Calculated properties

DFT (r2SCAN) gives Zr5Pb3Sn (#193) an electric field gradient (EFG) Vzz at lead nuclei of -14.3 ×10²¹ V/m², an asymmetry parameter of the electric field gradient at Pb of 0.83, an electric field gradient (EFG) Vzz at tin nuclei of 17.8 ×10²¹ V/m² and an asymmetry parameter of the electric field gradient at Sn of 0.00.
r2SCAN+U predicts that LaCrTaO6 (#163) has an electric field gradient (EFG) Vzz at oxygen nuclei of 3.29 ×10²¹ V/m², an asymmetry parameter of the electric field gradient at O of 0.20, an O quadrupolar coupling constant CQ (absolute value) of 2.03 MHz and a position of the highest-frequency peak in the oxygen NQR spectrum of 0.605 MHz.
r2SCAN+rVV10 predicts that CaLa3Bi2 (#115) has an electric field gradient (EFG) Vzz at calcium nuclei of -2.22 ×10²¹ V/m², an asymmetry parameter of the electric field gradient at Ca of 0.00, a Ca quadrupolar coupling constant CQ (absolute value) of 2.19 MHz, a position of the highest-frequency peak in the calcium NQR spectrum of 0.470 MHz, an electric field gradient (EFG) Vzz at bismuth nuclei of -5.58 ×10²¹ V/m² and an asymmetry parameter of the electric field gradient at Bi of 0.76.
DFT (r2SCAN) gives HfNb2In (#123) an electric field gradient (EFG) Vzz at hafnium nuclei of -22.7 ×10²¹ V/m², an asymmetry parameter of the electric field gradient at Hf of 0.00, a Hf quadrupolar coupling constant CQ (absolute value) of 1848 MHz, a position of the highest-frequency peak in the hafnium NQR spectrum of 396 MHz, an electric field gradient (EFG) Vzz at niobium nuclei of 3.98 ×10²¹ V/m² and an asymmetry parameter of the electric field gradient at Nb of 0.28.